First-principles data

With DFT-PBEsol, we obtain for Mo replacing C in 4H-silicon carbide (4H polytype, hexagonal (h) C site, neutral, Mo relaxed off the site, like an interstitial beside a vacancy) (remark: from a small supercell, whose images affect the defect strongly) an on-site force constant of Mo (softest direction) of 19.3 eV/Å², an on-site force constant of Mo (intermediate direction) of 30.8 eV/Å² and an on-site force constant of Mo (stiffest direction) of 38.0 eV/Å².

Calculations on Mo on C's site in C (space group Fd-3m) (charge +1, 1 unpaired electron) with DFT-HSE06 (remark: rough, as its electronic state depends on the k-points) yield an on-site force constant of Mo (softest direction) of 33.2 eV/Å², an on-site force constant of Mo (intermediate direction) of 45.0 eV/Å² and an on-site force constant of Mo (stiffest direction) of 45.7 eV/Å².